Calculated properties

crystal & theory & E − E_start [eV] \\
\hline
Si: silicon with 2 C and 1 O added, and 1 Si removed, structure 614d0f & PBEsol & 0.31 \\
HfO2: monoclinic HfO2 with 1 F and 2 H added, in charge state +1, structure 595fac & PBEsol & -0.24 \\